Simulation summary

crystal & space group & system & method & remark & result \\
\hline
rock-salt MgS & Fm-3m & - & DFT (PBEsol) & - & hole conductivity effective mass (directional harmonic mean) 0.484 m_0; Hill shear modulus 55.20 GPa; Hill-averaged Young's modulus 134.3 GPa; second-order elastic constant C11 154.4 GPa; second-order elastic constant C12 41.43 GPa \\
ZrHf₂SiO₈ & I-4m2 & - & PBEsol+U & - & hole conductivity effective mass (directional harmonic mean) 2.788 m_0 \\
CsKMgSe2 & P-4m2 & at 3 GPa & DFT-LDA & doubtful & hole conductivity effective mass (directional harmonic mean) 1.114 m_0 \\
GeHf₅N₈ & I-4 & -2.25% biaxial strain in the (001) plane, other dimensions held & DFT (PBE) & - & hole conductivity effective mass (directional harmonic mean) 1.960 m_0; direction-averaged in-plane stress σ_ip (positive for tension) -4.522 GPa \\